1. 8-formula-unit perovskite SrTiO₃ cell containing 2 Y in place of Sr and 1 vacant Sr site, lowest arrangement found, stress-free, space group Pmm2, pseudocubic axes a ≤ b ≤ c: DFT (LDA) (remark: the same calculation in PBEsol on the r2SCAN+rVV10 structure missed its lab check) ε_∞,aa 6.14, high-frequency dielectric constant along b 6.16, optical dielectric constant along the c axis 5.31
2. a single Mo adatom at a close-packed step, with Ni in every second site of its edge, of Mo(110): transition-state theory on PBEsol (remark: the same calculation in r2SCAN+rVV10 missed its lab check on barriers; the adatom is metastable, as it's lower once it enters or rearranges the surface; the added element's arrangement is assumed) jump rate per path parallel to the step at its foot, 25 °C 9.0 s⁻¹, jump rate per path parallel to the step at its foot, 100 °C 1900 s⁻¹, jump rate per path parallel to the step at its foot, 250 °C 860000 s⁻¹, jump rate per path parallel to the step at its foot, 400 °C 2.5e+07 s⁻¹
3. dissociative attachment process e + SeO₂Br → O + SeOBr⁻ in the gas phase: B2GP-PLYP-D3(BJ)//ωB97X-D3(BJ) (remark: not checked against measurements; a ground state's spin is unsure) 0 K thermochemical threshold energy 0.14 eV
4. interstitial hydrogen in amorphous indium gallium zinc oxide (In:Ga:Zn = 1:2:1), averaged over O sites coordinated by 1 In, 2 Ga and 1 Zn: DFT (r2SCAN) (remark: a learned potential made the glass; not checked against measurements) site energy relative to the O-site mean in charge state +1 0.16 eV
5. LuZnSn₂ (No. 129), at the r2SCAN equilibrium geometry: r2SCAN + SOC ballistic conductance per unit area across the (001) plane 0.399 ×10¹⁵ S/m², ballistic conductance per unit area across the (100) plane 0.545 ×10¹⁵ S/m², ballistic conductance per unit area across the (110) plane 0.510 ×10¹⁵ S/m², ballistic conductance per unit area across the (101) plane 0.527 ×10¹⁵ S/m², ballistic conductance per unit area across the (111) plane 0.503 ×10¹⁵ S/m²
6. gas-phase electron-impact dissociative ionization NI₂ + e⁻ → I⁺ + NI + 2e⁻: PBE0-D3(BJ)//ωB97X-D3(BJ) (remark: not checked against measurements) 0 K thermochemical threshold energy 11.67 eV
7. reaction AlH2(acac)* → AlH(acac)* + H* on Ni(111), acac: acetylacetonate: harmonic transition-state theory on rev-vdW-DF2 (remark: this method missed its lab check on barriers) log10 of the reverse rate constant in s⁻¹ at 300 °C, per site at unit coverages 5.1, log10 of the fraction of gas-phase collisions with the surface that lead to reaction at 300 °C 0.0
8. OH-terminated amorphous Al₂O₃ (7.2 OH nm⁻²), reaction O-H* + Ti(NMe2)4 → O-Ti(NMe2)3* + HNMe2 (Ti(NMe2)4 = tetrakis(dimethylamido)titanium), surface cell area 1.11 nm²: ωB97M-V//r2SCAN+rVV10 (remark: r2SCAN+rVV10 missed its lab check on barriers; one patch of a glass that a learned potential made; other bonds change too; the slab has a lower form) E_a from the adsorbed state 0.49 eV, saddle-point energy relative to the isolated reactants -1.22 eV